r2SCAN+rVV10//rev-vdW-DF2 run on Rh(CH2CHCH2)(CO)2 on O/Rh(211) at an O precoverage of 7.5 atoms/nm², periodic surface cell of 1.07 square nanometres (remark: the same calculation in rev-vdW-DF2 missed its lab check on clean surfaces; the layer rearranges into a higher form than its reference, and a lower one may exist; the slab's lower magnetic state isn't used; it binds differently on the clean surface) finished: adsorption energy penalty vs. the clean surface (positive = weaker binding) = 1.90 eV
r2SCAN+rVV10//rev-vdW-DF2 run on CH3OH adsorbed on Ru(0001) precovered with 2.5 acac per nm², 1.59 nm² cell, acac: acetylacetonate (remark: the same calculation in rev-vdW-DF2 missed its lab check on clean surfaces; the clean surface's cell may differ in width) finished: adsorption energy penalty vs. the clean surface (positive = weaker binding) = -0.09 eV
r2SCAN+rVV10//rev-vdW-DF2 run on Mo(N(CH3)2)4 adsorbed on Mo(321) precovered with 10.8 NH per nm², 1.67 nm² cell (remark: the same calculation in rev-vdW-DF2 missed its lab check on clean surfaces; an adsorbed state may be short-lived; it binds differently on the clean surface) finished: adsorption energy penalty vs. the clean surface (positive = weaker binding) = 3.96 eV